Simulation summary

According to r²SCAN, interstitial N paired with Ti substituting for Rh in cubic Rh in Fm-3m (108-site supercell, pair separation 4.26 Å, 1 common host neighbor, N coordinated by 6 Rh) has a nearest N–Rh separation of 2.00 Å.